Within r²SCAN, Mg6PtCu5 (#65) is found to have a mean Bader charge on magnesium atoms of 1.57 e, a mean Bader charge on platinum atoms of -2.52 e and a mean Bader charge on copper atoms of -1.38 e.